With r2SCAN+rVV10, we obtain for a B atom (bonded to 3 H, and to 2 Si of the surface) of intact adsorbed BH3 on adsorbate-free Si(100) with buckled Si-Si dimers in a p(2×2) arrangement (surface coverage 0.85 nm⁻²) (remark: partly dissociated, with a bond stretched by over 18%) a minimum B–H bond length of 1.20 Å, a maximum B–H bond length of 1.42 Å, a minimum B–Si bond distance to the substrate of 2.03 Å, a distance from B to the farthest surface Si atom bonded to it of 2.28 Å and a height z (z = 0 at the top heavy atom of the adsorbate-free surface) of 1.4 Å.

Calculations on a B atom (bonded to 4 H and B) of intact adsorbed B2H6 on bare W(110) (coverage 0.88 per nm²) with r2SCAN+rVV10 (remark: partly dissociated, with a bond stretched by over 18%; at best metastable, as a reacted form is lower) yield a minimum B–H bond length of 1.19 Å, a maximum B–H bond length of 1.29 Å, a length of the B–B bond of 1.80 Å and a height z (z = 0 at the top heavy atom of the adsorbate-free surface) of 3.7 Å.

Calculations on a B atom (in B2H5; bonded to 3 H and B, and to 3 Mo of the surface) of reacted B2H6 (split into B2H5 (on Mo) and H (on Mo)) on adsorbate-free Mo (110) facet (surface coverage 0.89 nm⁻²) with r2SCAN+rVV10 (remark: other products may be lower) yield a minimum B–H bond length of 1.28 Å, a maximum B–H bond length of 1.30 Å, a length of the B–B bond of 1.82 Å, a minimum B–Mo bond distance to the substrate of 2.34 Å, a distance from B to the farthest surface Mo atom bonded to it of 2.44 Å and a height z (z = 0 at the top heavy atom of the adsorbate-free surface) of 1.7 Å.

Calculations on a B atom (bonded to 3 H, and to 3 Ru of the surface) of intact adsorbed BH3 on adsorbate-free Ru (0001) facet (surface coverage 0.99 nm⁻²) with r2SCAN+rVV10 yield a minimum B–H bond length of 1.31 Å, a maximum B–H bond length of 1.32 Å, a r(B_ads–Ru_surf) of 2.13 Å and a height z (z = 0 at the top heavy atom of the adsorbate-free surface) of 1.4 Å.

With r2SCAN+rVV10, we obtain for a B atom (in BH2; bonded to 2 H, and to O of the surface) of reacted BH3 (split into BH2 (on O) and H (on Si)) on a-SiO2 functionalized with OH at 4.1 groups/nm² (surface coverage 0.69 nm⁻²) (remark: one small patch, and a learned potential made the glass; the surface is metastable, as it has a lower form; other products may be lower) a minimum B–H bond length of 1.19 Å, a maximum B–H bond length of 1.20 Å, a r(B_ads–O_surf) of 1.37 Å and a height z (z = 0 at the top heavy atom of the adsorbate-free surface) of -0.5 Å.

With r2SCAN+rVV10, we obtain for a B atom (in B2H6; bonded to 3 H, and to O of the surface) of reacted B2H6 (rearranged) on clean (-111)-oriented monoclinic HfO2 surface (surface coverage 0.76 nm⁻²) (remark: other products may be lower) a minimum B–H bond length of 1.19 Å, a maximum B–H bond length of 1.44 Å, a r(B_ads–O_surf) of 1.39 Å and a height z (z = 0 at the top heavy atom of the adsorbate-free surface) of 1.3 Å.

With r2SCAN+rVV10, we obtain for a B atom (bonded to 4 H and B, and to 2 Ni of the surface) of intact adsorbed B2H6 on bare Pnma-NiSi(010) (shortest cell edge along b) (surface coverage 0.89 nm⁻²) (remark: the thin slab distorts; the surface is metastable, as it has a lower form; at best metastable, as a reacted form is lower; a bond of the surface opens) a minimum B–H bond length of 1.29 Å, a maximum B–H bond length of 1.37 Å, a length of the B–B bond of 1.78 Å, a minimum B–Ni bond distance to the substrate of 2.14 Å, a distance from B to the farthest surface Ni atom bonded to it of 2.20 Å and a height z (z = 0 at the top heavy atom of the adsorbate-free surface) of 1.9 Å.

Calculations on a B atom (in B2H6; bonded to 3 H, and to O of the surface) of reacted B2H6 (rearranged) on amorphous Al2O3 with 7.2 OH per nm² (coverage 0.90 per nm²) with r2SCAN+rVV10 (remark: one small patch, and a learned potential made the glass; the surface is metastable, as it has a lower form; other products may be lower) yield a minimum B–H bond length of 1.20 Å, a maximum B–H bond length of 1.33 Å, a r(B_ads–O_surf) of 1.48 Å and a height z (z = 0 at the top heavy atom of the adsorbate-free surface) of 0.5 Å.